[LDA on r2SCAN+rVV10 geometries] a free-standing (101) film of 6 cation layers cut from rutile (P42/mnm) TiO2, 2×1 cell, with 3 H2O taken up on each face per 50 Å² cell (remark: not checked against measurements; these methods wrongly put other TiO2 phases below rutile): ΔE vs. bulk rutile (P42/mnm) + free H2O at 0 K = -76.6 meV per cation